First-principles data

1. CdZn4Se4Te (Imm2): r²SCAN mh* (harmonic average over directions) 0.562 m₀
2. ordered WS1.5Te0.5, Se dopant on a S site (Se_S) (site 2 of 3) in a sheet, doped with 4.17% selenium: GGA-PBEsol (remark: doubtful) ionisation energy 5.87 eV
3. Zr3RuRh2 (P-3m1, #164), Ti dopant on a Zr site (Ti_Zr) (next to 5 Rh and 3 Ru), 1 of 18 replaced: r²SCAN D(E) averaged from about 0.4 eV below to about 0.4 eV above EF 0.858 states/eV per atom
4. SrSeO4 (I41/a, #88), (001) facet, d_slab = 6.1 Å: GW (G0W0 from r2SCAN) theoretical band-gap energy 7.83 eV
5. Mg5Rh6Sn (Cmmm), (010) surface, 13.1 Å film: vdW-DF-cx WF 4.40 eV
6. Hf6Al2N (Fm-3m, #225), (111) facet, d_slab = 20.1 Å: TM (remark: doubtful: it includes the strain energy of another functional's geometry) surface energy σ 2.22 J/m²
7. YAgSe2 (P-3m1, #164), (11-20) facet, d_slab = 8.0 Å: r²SCAN ionisation energy 5.51 eV
8. ZrTiAg (I4mm): DFT-LDA (remark: doubtful: it includes the strain energy of another functional's geometry) formation energy from the elements -0.07 eV atom⁻¹
9. Y2Sc3In3N8 (P-4m2, #115), C dopant on a N site (C_N) (next to 2 In, 2 Sc and 2 Y), 1 of 16 replaced: r2SCAN+D3(BJ) (remark: doubtful) theoretical widest gap in the density of states around EF 0.277 eV
10. ScTiAg4 (P4/mmm, #123): GGA-PBEsol lowest zone-centre optic mode frequency (negative when imaginary) 86.89 cm-1
11. Fe3Al4 (C2/m, #12): HISS D(E) averaged from about 0.4 eV below to about 0.4 eV above EF 0.189 states/eV per atom, electron spin polarization in an energy window around EF -10.84 %, max. atomic spin moment ms 2.760 Bohr magnetons
12. Ni4AuAl3 (P4/mmm, #123): r2SCAN+SOC D(E) averaged from about 0.4 eV below to about 0.4 eV above EF 0.469 states/eV per atom